Simulation summary

Q: What does HSE06 give for ordered Ge$_{0.6}$Sn$_{0.4}$Se$_{0.2}$Te$_{0.8}$ (space group Imm2, no. 44) ((001) in-plane biaxial strain of +3%, no out-of-plane cell relaxation)?
A: The calculated direct gap E$_g$,dir is 0.445 eV, the strain energy per atom is 16.48 meV/atom and the direction-averaged in-plane stress σ$_{ip}$ (positive for tension) is 2.917 GPa.

Task: estimate the LDA (VWN) result for wurtzite CdSe (under +2.25% shear between [11$\bar{2}$0] and [0001]).
Answer: calculated direct gap E$_g$,dir 0.302 eV
As measured, unstrained CdSe (wurtzite, P63mc) has a band gap of 1.73 eV.

Task: estimate the r²SCAN+D3(BJ) result for H$_2$ILi (space group P2$_1$/m, no. 11) (biaxially strained by +1.5% in the (001) plane).
Answer: calculated direct gap E$_g$,dir 5.298 eV

Task: estimate the HSE06 result for AlBiCd$_2$O$_6$ (space group R3, no. 146).
Answer: calculated direct gap E$_g$,dir 1.978 eV

Task: estimate the HSE06 result for AlBiO$_3$ (space group R3c, no. 161) (using the BiFeO$_3$ cell parameters).
Answer: calculated direct gap E$_g$,dir 4.295 eV

Q: What does HSE06 give for CGe (space group R3m, no. 160) (using the SiC cell parameters)?
A: The calculated direct gap E$_g$,dir is 4.725 eV.

Task: estimate the OFR2 result for ClCuSSr (space group P4/nmm, no. 129).
Answer: calculated direct gap E$_g$,dir 0.983 eV

Task: estimate the LDA result for InKMo$_2$O$_8$ (space group P$\bar{3}$m1, no. 164).
Answer: calculated direct gap E$_g$,dir 4.050 eV